Calculations on V4 W1 Zr1 in No. 216 with PET-OMat-S (machine-learned potential) yield a G_Hill of 28.09 GPa, a Hill-averaged Young's modulus of 79.67 GPa, a second-order elastic constant C11 of 200.7 GPa, a second-order elastic constant C12 of 143.5 GPa, a second-order elastic constant C44 of 27.74 GPa and a Poisson's ratio (Voigt–Reuss–Hill average) of 0.418.

Calculations on Cl2 Cs4 I3 Tl1 in No. 1 with DFT (PBEsol) yield a G_Hill of 4.89 GPa, a Hill-averaged Young's modulus of 12.75 GPa, an ω_max(Γ) of the simulation cell of 119.8 cm^-1, a mixing enthalpy with respect to I4 Cs4TlCl5 and I4 Cs4TlI5 of 12.90 meV per atom, a Poisson's ratio (Voigt–Reuss–Hill average) of 0.304 and a polycrystalline longitudinal sound velocity of 2.053 km/s.